{"compound": "Ca2PbSnSi2O10", "space_group": "P2_1, No. 4", "method": "r2SCAN", "net magnetization [Bohr magnetons per atom]": 0.00}